DFT results

monoclinic KH₄C₂PO₆ in P2₁, #4 / r2SCAN meta-GGA / 3p-projected electron count per K site in the occupied bands: 6.0 / normalized first moment of the occupied K 3p projected density of states about the VBM: -10.77 eV / 1s-projected electron count per H site in the occupied bands: 0.5 / normalized first moment of the occupied H 1s projected density of states about the VBM: -5.58 eV / 2p-projected electron count per C site in the occupied bands: 2.2 / normalized first moment of the occupied C 2p projected density of states about the VBM: -5.10 eV
orthorhombic Ag₆HfY in Pmm2, #25 / r2SCAN meta-GGA / 4d-projected electron count per Y site in the occupied bands: 2.3 / DOS-weighted average of E − E_F over occupied Y 4d states: -2.51 eV / 5d-projected electron count per Hf site in the occupied bands: 3.1 / DOS-weighted average of E − E_F over occupied Hf 5d states: -2.25 eV / 4d-projected electron count per Ag site in the occupied bands: 9.8 / DOS-weighted average of E − E_F over occupied Ag 4d states: -5.22 eV
tetragonal Au₂Pd₇Ta₃ in I4/mmm, #139 / r2SCAN meta-GGA / 5d-projected electron count per Ta site in the occupied bands: 3.8 / DOS-weighted average of E − E_F over occupied Ta 5d states: -3.26 eV / 4d-projected electron count per Pd site in the occupied bands: 9.2 / DOS-weighted average of E − E_F over occupied Pd 4d states: -3.73 eV / 5d-projected electron count per Au site in the occupied bands: 9.5 / DOS-weighted average of E − E_F over occupied Au 5d states: -5.66 eV
monoclinic PdNi₃TiZrHfAs₄ in Pm, #6 / r2SCAN meta-GGA / 3d-projected electron count per Ni site in the occupied bands: 8.9 / DOS-weighted average of E − E_F over occupied Ni 3d states: -2.32 eV / 4d-projected electron count per Pd site in the occupied bands: 9.1 / DOS-weighted average of E − E_F over occupied Pd 4d states: -4.01 eV / 4s-projected electron count per As site in the occupied bands: 1.6 / DOS-weighted average of E − E_F over occupied As 4s states: -12.27 eV
monoclinic AlPd₃Sr₃ in C2/m, #12 / r2SCAN meta-GGA / 4d-projected electron count per Pd site in the occupied bands: 9.6 / DOS-weighted average of E − E_F over occupied Pd 4d states: -2.93 eV / 3p-projected electron count per Al site in the occupied bands: 2.3 / DOS-weighted average of E − E_F over occupied Al 3p states: -2.65 eV
Ca2Au6Sn3 in P-62m / r2SCAN meta-GGA / 5d-projected electron count per Au site in the occupied bands: 9.7 / DOS-weighted average of E − E_F over occupied Au 5d states: -4.79 eV / 5s-projected electron count per Sn site in the occupied bands: 1.6 / DOS-weighted average of E − E_F over occupied Sn 5s states: -7.94 eV / 5p-projected electron count per Sn site in the occupied bands: 3.3 / DOS-weighted average of E − E_F over occupied Sn 5p states: -3.38 eV
Ba2Au6SnSi in R-3m / r2SCAN meta-GGA / 5p-projected electron count per Ba site in the occupied bands: 6.0 / DOS-weighted average of E − E_F over occupied Ba 5p states: -14.32 eV / 5d-projected electron count per Au site in the occupied bands: 9.7 / DOS-weighted average of E − E_F over occupied Au 5d states: -4.87 eV / 5s-projected electron count per Sn site in the occupied bands: 1.6 / DOS-weighted average of E − E_F over occupied Sn 5s states: -8.10 eV
orthorhombic Zr₂FeCaN₄ in Cmcm, #63 / r2SCAN meta-GGA / 3d-projected electron count per Fe site in the occupied bands: 6.2 / DOS-weighted average of E − E_F over occupied Fe 3d states: -3.96 eV / 4d-projected electron count per Zr site in the occupied bands: 2.2 / DOS-weighted average of E − E_F over occupied Zr 4d states: -4.15 eV / 2p-projected electron count per N site in the occupied bands: 4.3 / DOS-weighted average of E − E_F over occupied N 2p states: -4.17 eV
orthorhombic AuRb₂BrF₈ in Immm, #71 / r2SCAN meta-GGA / 4p-projected electron count per Rb site in the occupied bands: 6.0 / normalized first moment of the occupied Rb 4p projected density of states about the VBM: -8.12 eV / 5d-projected electron count per Au site in the occupied bands: 8.6 / normalized first moment of the occupied Au 5d projected density of states about the VBM: -3.10 eV / 4p-projected electron count per Br site in the occupied bands: 3.3 / normalized first moment of the occupied Br 4p projected density of states about the VBM: -3.90 eV
monoclinic PaNiLiS₃ in P2₁/m, #11 / r2SCAN meta-GGA / 3d-projected electron count per Ni site in the occupied bands: 8.8 / normalized first moment of the occupied Ni 3d projected density of states about the VBM: -1.75 eV / 6d-projected electron count per Pa site in the occupied bands: 2.8 / 5f-projected electron count per Pa site in the occupied bands: 1.7 / normalized first moment of the occupied Pa 5f projected density of states about the VBM: -2.12 eV / 3p-projected electron count per S site in the occupied bands: 4.5
tetragonal RbCs₂H₃ in I4/mmm, #139 / r²SCAN+rVV10 / 5p-projected electron count per Cs site in the occupied bands: 6.0 / normalized first moment of the occupied Cs 5p projected density of states about the VBM: -8.37 eV / 4p-projected electron count per Rb site in the occupied bands: 6.0 / normalized first moment of the occupied Rb 4p projected density of states about the VBM: -10.87 eV / 1s-projected electron count per H site in the occupied bands: 1.6 / normalized first moment of the occupied H 1s projected density of states about the VBM: -0.66 eV
tetragonal AlZnHfSc in P4mm, #99 / r2SCAN meta-GGA / 3d-projected electron count per Sc site in the occupied bands: 2.1 / DOS-weighted average of E − E_F over occupied Sc 3d states: -1.88 eV / 5d-projected electron count per Hf site in the occupied bands: 3.4 / DOS-weighted average of E − E_F over occupied Hf 5d states: -2.19 eV / 3d-projected electron count per Zn site in the occupied bands: 9.9 / DOS-weighted average of E − E_F over occupied Zn 3d states: -7.57 eV
triclinic UIn₂SrBr₈ in P-1, #2 / r²SCAN+U / 4p-projected electron count per Br site in the occupied bands: 5.4 / normalized first moment of the occupied Br 4p projected density of states about the VBM: -2.29 eV
YPdGa in P-62m / r2SCAN meta-GGA / 4p-projected electron count per Ga site in the occupied bands: 2.3 / DOS-weighted average of E − E_F over occupied Ga 4p states: -2.45 eV
cubic CoFeZrSc in F-43m, #216 / r2SCAN meta-GGA / 3d-projected electron count per Sc site in the occupied bands: 1.9 / DOS-weighted average of E − E_F over occupied Sc 3d states: -1.87 eV / 4d-projected electron count per Zr site in the occupied bands: 3.3 / DOS-weighted average of E − E_F over occupied Zr 4d states: -2.09 eV / 3d-projected electron count per Fe site in the occupied bands: 7.0 / DOS-weighted average of E − E_F over occupied Fe 3d states: -1.41 eV
triclinic Dy₂ZnS₂O₁₄Te₂ in P-1, #2 / r2SCAN meta-GGA / 5p-projected electron count per Te site in the occupied bands: 1.9 / normalized first moment of the occupied Te 5p projected density of states about the VBM: -3.87 eV / 3p-projected electron count per S site in the occupied bands: 1.2 / normalized first moment of the occupied S 3p projected density of states about the VBM: -6.61 eV / 2p-projected electron count per O site in the occupied bands: 4.9 / normalized first moment of the occupied O 2p projected density of states about the VBM: -2.87 eV
SrCaCuAu in Amm2 / r2SCAN meta-GGA / 3d-projected electron count per Cu site in the occupied bands: 9.9 / DOS-weighted average of E − E_F over occupied Cu 3d states: -2.81 eV / 5d-projected electron count per Au site in the occupied bands: 9.8 / DOS-weighted average of E − E_F over occupied Au 5d states: -5.01 eV
Y5Pt2 in C2/c / r2SCAN meta-GGA / 4d-projected electron count per Y site in the occupied bands: 2.0 / DOS-weighted average of E − E_F over occupied Y 4d states: -1.73 eV / 5d-projected electron count per Pt site in the occupied bands: 8.9 / DOS-weighted average of E − E_F over occupied Pt 5d states: -3.77 eV
orthorhombic Sn₂InPt₂RuY₃ in Amm2, #38 / r2SCAN meta-GGA / 5p-projected electron count per Sn site in the occupied bands: 2.8 / DOS-weighted average of E − E_F over occupied Sn 5p states: -2.94 eV
orthorhombic InCoLa₄Te in Cmcm, #63 / r2SCAN meta-GGA / 5p-projected electron count per Te site in the occupied bands: 4.5 / DOS-weighted average of E − E_F over occupied Te 5p states: -3.83 eV
Ca2Cu2Ga in C2/c / r2SCAN meta-GGA / 3d-projected electron count per Cu site in the occupied bands: 9.8 / DOS-weighted average of E − E_F over occupied Cu 3d states: -3.07 eV / 4s-projected electron count per Ga site in the occupied bands: 1.6 / DOS-weighted average of E − E_F over occupied Ga 4s states: -6.17 eV / 4p-projected electron count per Ga site in the occupied bands: 3.4 / DOS-weighted average of E − E_F over occupied Ga 4p states: -1.97 eV
rhombohedral Ca₂TlNaCl₆ in R3, #146 / r²SCAN+rVV10 / 6s-projected electron count per Tl site in the occupied bands: 2.0 / normalized first moment of the occupied Tl 6s projected density of states about the VBM: -2.78 eV / 6p-projected electron count per Tl site in the occupied bands: 0.7 / 3p-projected electron count per Cl site in the occupied bands: 5.7 / normalized first moment of the occupied Cl 3p projected density of states about the VBM: -1.72 eV
rhombohedral In₃Na₃TeS₈ in R-3m, #166 / r2SCAN meta-GGA / 5s-projected electron count per In site in the occupied bands: 0.9 / normalized first moment of the occupied In 5s projected density of states about the VBM: -6.33 eV / 5p-projected electron count per In site in the occupied bands: 1.6 / 5s-projected electron count per Te site in the occupied bands: 2.0 / normalized first moment of the occupied Te 5s projected density of states about the VBM: -10.85 eV / 5p-projected electron count per Te site in the occupied bands: 3.0
orthorhombic SnLaBa₂S₅ in Cmc2₁, #36 / r²SCAN+rVV10 / 5p-projected electron count per Ba site in the occupied bands: 6.0 / DOS-weighted average of E − E_F over occupied Ba 5p states: -13.76 eV / 5d-projected electron count per La site in the occupied bands: 1.8 / 4f-projected electron count per La site in the occupied bands: 0.2 / DOS-weighted average of E − E_F over occupied La 4f states: -2.73 eV / 5s-projected electron count per Sn site in the occupied bands: 1.5
triclinic NiAsO₃ in P1, #1 / r²SCAN+U / 2p-projected electron count per O site in the occupied bands: 5.0 / normalized first moment of the occupied O 2p projected density of states about the VBM: -3.53 eV
monoclinic Pt₂Rh₂Mo in C2/m, #12 / r2SCAN meta-GGA / 4d-projected electron count per Mo site in the occupied bands: 5.1 / DOS-weighted average of E − E_F over occupied Mo 4d states: -3.13 eV / 4d-projected electron count per Rh site in the occupied bands: 8.2 / DOS-weighted average of E − E_F over occupied Rh 4d states: -2.93 eV / 5d-projected electron count per Pt site in the occupied bands: 8.8 / DOS-weighted average of E − E_F over occupied Pt 5d states: -3.94 eV
monoclinic C₁₀H₁₂BrNO₂ in P2₁, #4 / r²SCAN+rVV10 / 2p-projected electron count per N site in the occupied bands: 3.8 / normalized first moment of the occupied N 2p projected density of states about the VBM: -5.19 eV / 4p-projected electron count per Br site in the occupied bands: 5.0 / normalized first moment of the occupied Br 4p projected density of states about the VBM: -2.38 eV
YRh2PdB in P4/mmm / r2SCAN meta-GGA / 2p-projected electron count per B site in the occupied bands: 2.4 / DOS-weighted average of E − E_F over occupied B 2p states: -4.83 eV
tetragonal Al₄InPt₃Y₂ in P-4m2, #115 / r2SCAN meta-GGA / 5p-projected electron count per In site in the occupied bands: 2.3 / DOS-weighted average of E − E_F over occupied In 5p states: -3.69 eV / 3p-projected electron count per Al site in the occupied bands: 2.2 / DOS-weighted average of E − E_F over occupied Al 3p states: -3.33 eV
monoclinic Na₂CuN₄O₁₂ in P2₁/c, #14 / r²SCAN+U / 3d-projected electron count per Cu site in the occupied bands: 9.2 / normalized first moment of the occupied Cu 3d projected density of states about the VBM: -3.43 eV / 2p-projected electron count per N site in the occupied bands: 1.8 / normalized first moment of the occupied N 2p projected density of states about the VBM: -8.03 eV / 2p-projected electron count per O site in the occupied bands: 4.5 / normalized first moment of the occupied O 2p projected density of states about the VBM: -3.48 eV
orthorhombic Mo₂TiGe₆ in C222, #21 / r2SCAN meta-GGA / 3d-projected electron count per Ti site in the occupied bands: 3.1 / DOS-weighted average of E − E_F over occupied Ti 3d states: -2.12 eV / 4d-projected electron count per Mo site in the occupied bands: 5.5 / DOS-weighted average of E − E_F over occupied Mo 4d states: -2.81 eV / 4s-projected electron count per Ge site in the occupied bands: 1.3 / DOS-weighted average of E − E_F over occupied Ge 4s states: -9.13 eV
orthorhombic TcK₂OCl₅ in Pnma, #62 / r²SCAN+rVV10 / 3p-projected electron count per Cl site in the occupied bands: 5.5 / normalized first moment of the occupied Cl 3p projected density of states about the VBM: -2.68 eV